First-principles data

Task: estimate the r²SCAN+rVV10 result for the band of the bend of OH bonded to Hf and Zr (the higher in wavenumber of 2 such; one mode per cell) at the reacting site after the step Hf-O-H* + ZrCl4 → Hf-O-ZrCl3* + HCl (earlier: HfCl4 binds at O-H and loses Cl as HCl, then H2O replaces the grafted group's Cl with OH, releasing HCl (three times)) on OH-terminated α-cristobalite SiO2(101) with 4.9 single Si-OH groups per nm² (cell area 1.6 nm²) (remark: not checked against measurements; the product may have lower forms).
Answer: IIR per cell (E ⊥ surface) 44 km/mol

Task: estimate the r²SCAN+rVV10 result for the band of the antisymmetric C-H stretch of CH3 bonded to N (the lower in wavenumber of 2 such; 2 modes per cell) at the reacting site before the step N-Hf(NH2)(NEtMe)2* + NH3 → N-Hf(NH2)2(NEtMe)* + HNEtMe (earlier: Hf(NEtMe)4 binds at N-H and loses NEtMe as HNEtMe, then NH3 replaces the grafted group's NEtMe with NH2, releasing HNEtMe) on β-Si3N4(0001) with 6.0 NH2/nm² and 6.0 NH/nm² (cell area 1.5 nm²) (remark: not checked against measurements).
Answer: IIR per cell (E ⊥ surface) 51 km/mol

Q: What does r²SCAN+rVV10 give for the band of the twist of SiH2 bonded to Ge and Si (mixed with the rock of SiH3 bonded to Si; one mode per cell) at the reacting site after the step Si2H6(g) → Si2H5* + H* (at two bonded surface atoms (bare Ge and bare Ge)) on otherwise H-covered Si(110) (1.3 nm² cell) (remark: not checked against measurements; the product may have lower forms)?
A: The IIR per cell (E ⊥ surface) is 1.2 km/mol.